Calculated properties

O(2×1)/Mo(110) with threefold-hollow adsorption at θ_O = 0.5, surface Mo atom (bonded to 2 O and 10 Mo, and to S of the adsorbate; 1.1 Å below the adsorbate-free surface's top heavy atom) beside reacted BuSH (split into C4H9S (on Mo) and H (on Mo)), adsorbate coverage of 0.89 per nm² by r²SCAN+rVV10 (remark: other products may be lower) => Mo-O bond length (min) 2.06 angstrom, length of the longest molybdenum–oxygen bond 2.08 angstrom, lower end of the Mo–Mo bond-length range 2.71 angstrom, length of the longest molybdenum–molybdenum bond 3.18 angstrom, molybdenum–sulfur bond distance to the adsorbate 2.47 angstrom